Calculated properties

When Ag3In3Bi2 (Pm) (+2% biaxial strain in the (001) plane, other dimensions held) is calculated with r2SCAN meta-GGA, the mean nearest-neighbor separation is 2.933 Å, the shortest Ag–neighbor distance in the first coordination shell is 2.882 Å and the longest Ag bond length in the first coordination shell is 3.559 Å.
When Hf2ZrS5Se (P3m1, no. 156) ((0001) plane strained biaxially by +1.5%, remaining dimensions unchanged) is calculated with r2SCAN+D3(BJ), the theoretical energy band gap is 1.0 eV.
When wurtzite SiGe is calculated with DFT-LDA, the shear modulus (VRH average) is 61.90 GPa, the E_Hill is 149.8 GPa, the total-energy difference E − E_Imm2 is 22.38 meV atom⁻¹, the isotropic Poisson ratio (VRH) is 0.210 and the estimated Vickers hardness (empirical correlation) is 9.348 GPa.
We ran DFT (PBEsol) on Li4CoCuIn2 (R3m, no. 160) (+0.75% biaxial strain parallel to (11-20)) and found that its a-axis length is 4.365 Å, its c-axis lattice parameter is 21.66 Å, its theoretical density is 5.326 g/cm^3, its mean nearest-neighbor separation is 2.638 Å, its shortest In–neighbor distance in the first coordination shell is 2.615 Å and its longest In bond length in the first coordination shell is 3.155 Å.
When GeAs2S2Te2 (R3m, no. 160) is calculated with DFT-LDA, the average volume per atom is 23 Å³/atom.
When NiPS4 (C2/m, no. 12) is calculated with HSE06 hybrid DFT, the magnetic moment per atom is 0.2 Bohr magnetons per atom.
When Ca2TiRuO6 (P4/mmm, no. 123) is calculated with r2SCAN+rVV10 (remark: doubtful), the highest spin magnetic moment among all atomic sites is 1.448 μB.
When Be4ReGa (F-43m) is calculated with AM05, the formation energy from the elements is -0.1 eV atom⁻¹.
When KBiTi2O6 (Pmm2, no. 25) is calculated with DFT (PBEsol), the theoretical density is 5.772 g/cm^3, the mean nearest-neighbor separation is 1.993 Å, the a-axis length is 3.814 Å, the unit cell dimension b is 7.708 Å, the c-axis lattice parameter is 4.304 Å and the mean Bi-site bond distance (CN = 8) is 2.505 Å. Measurements on K0.5Bi0.5TiO3 (alloy, tetragonal, P4mm) find a density of 5.77 g/cm³ (ceramic, 298 K, X-ray density, powder XRD Rietveld).
We ran optB88-vdW on Sn2SbAsTe5 (P3m1, no. 156) and found that its average volume per atom is 33 Å³/atom.
When Ti5AlI2 (I4/mmm, no. 139) (-3% axial strain in the [001] direction) is calculated with r2SCAN+rVV10 (remark: doubtful: the average over energy may be far from the value at the Fermi level itself, and can even change the other way), the N(E) within ~0.2 eV of E_F is 0.937 states/eV per atom.
We ran DFT (PBE) on antifluorite dimagnesium plumbide (-1.5% biaxial strain parallel to (001)) and found that its lowest Γ-point phonon frequency excluding acoustic modes (imaginary reported as negative) is 169.5 cm-1.
When Pt3PdGeSi3 (Pm, no. 6) (-1% axial strain in the [100] direction) is calculated with DFT-LDA, the a-axis length is 5.514 Å, the unit cell dimension b is 3.599 Å, the c-axis lattice parameter is 5.976 Å, the theoretical density is 11.88 g/cm^3, the mean nearest-neighbor separation is 2.416 Å and the shortest Pt–neighbor distance in the first coordination shell is 2.395 Å.
When cubic Laves phase lanthanum dialuminide (Fd-3m, no. 227) is calculated with r2SCAN meta-GGA, the average volume per atom is 22 Å³/atom.
We ran revPBE on BaCaNb2O6 (P4/mmm, no. 123) ((110) plane strained biaxially by +1.5%, remaining dimensions unchanged) and found that its N(E) within ~0.2 eV of E_F is 0.258 states/eV per atom.
When WTi3Si4 (Pmm2, no. 25) (4 GPa) is calculated with DFT (PBEsol), the average volume per atom is 14 Å³/atom.